When the reaction O-H* + AlMe3 → O-AlMe2* + CH4 (AlMe3 = trimethylaluminium) at a full inhibitor layer of aniline (bound by aniline + OH* → C6H6N* + H2O; 4.5 per nm²) on a-Al2O3 slab with 7.2 surface OH per nm² (1.11 nm² cell) is calculated with rev-vdW-DF2//r2SCAN+rVV10 (remark: not checked against measurements; one patch of a glass that a learned potential made; the slab has a lower form), the ETS relative to the separated reactants is 0.78 eV, the surface reaction barrier starting from the adsorbed state is 1.16 eV, the transition-state destabilization by the inhibitor (positive if raised), inhibited minus uninhibited surface at their respective best sites is 2.10 eV, the ΔE_rxn (separated reactants → adsorbed products) is -0.39 eV and the net reaction energy with reactants and products at infinite separation is -2.02 eV. When a Cu atom occupying an In lattice site in bixbyite In2O3 (Ia-3, #206) (on the In site with 6 O neighbours at a mean 2.19 Å, net spin 2 μB at charge 0 and 1 μB at charge -1, in a metastable form at charge 0) is calculated with DD-r2SCAN (remark: the host also self-traps holes; such barriers missed their lab check, and real ones can be far lower), the hole capture barrier from Marcus theory (initial charge state -1) is 0.17 eV. We ran transition-state theory on optB88-vdW//r2SCAN+rVV10 on triethylaluminium adsorbed on amorphous SiO2 with 4.1 OH per nm² (1.45 nm² cell) (remark: not checked against measurements; one patch of a glass that a learned potential made; the slab has a lower form) and found that its activation energy of non-dissociative desorption at 250 °C (Arrhenius) is 1.14 eV, its lg(k_des/s⁻¹), molecular desorption, T = 150 °C is 6.2, its lg(k_des/s⁻¹), molecular desorption, T = 250 °C is 8.8, its lg(k_des/s⁻¹), molecular desorption, T = 350 °C is 10.6 and its lg(k_des/s⁻¹), molecular desorption, T = 450 °C is 11.8. When the wet chemical oxidation of the Si-Sn bond in SiGeSn (cluster model SiF3-SnH3) by HO2⁻ in water (3 further explicit waters, etchant at 1 mol/L, multistep oxidation) is calculated with r2SCAN-D4/SMD//B3LYP-D4 (remark: this method missed its lab check), the reactant-complex free energy at 25 °C, referenced to the free reactants is 17.5 kJ mol⁻¹, the ΔG at 25 °C from the separated reactants to the first transition state (Si–O bond formation with hydrogen transfer) is 19.3 kJ mol⁻¹, the ΔG(INT1, adduct) at 25 °C relative to separated reactants is -59.7 kJ mol⁻¹, the ΔG(isolated reactants → transition state 2) for cleavage of the Si–Sn bond at 25 °C is -43.3 kJ mol⁻¹, the relative Gibbs energy ΔG of INT2 (bond cleaved, incoming group bound to the central atom, 25 °C, separated reactants as zero) is -75.3 kJ mol⁻¹ and the relative Gibbs energy of IM3 at 25 °C (bond broken, new group bound to the center, separated reactants = 0) is -60.8 kJ mol⁻¹.